[LAK on r2SCAN geometries] amorphous Ga-Zn oxide (Ga:Zn = 2:1), Ga atom (neighbours O at 1.84, 1.89, 1.91 and 1.94 Å; nearest metal Zn at 2.98 Å; 4.87 Å from the defect) at an O vacancy (charge +1; the missing O was bonded to 2 Ga and 1 Zn; nearest metals Ga at 1.9 Å, Zn at 2.5 Å, Zn at 2.9 Å, Ga at 3.2 Å and Ga at 3.5 Å) (remark: not checked against measurements; a learned potential made the glass; the isotropic part lacks core polarization; this form is never the stable one in HSE06): isotropic ⁶⁹Ga hyperfine interaction A_iso = 56.2 MHz, smallest-magnitude principal value of the ⁶⁹Ga hyperfine tensor = 53.8 MHz, principal ⁶⁹Ga HFCC (middle in magnitude) = 54.2 MHz, largest-magnitude principal value of the ⁶⁹Ga hyperfine tensor = 60.7 MHz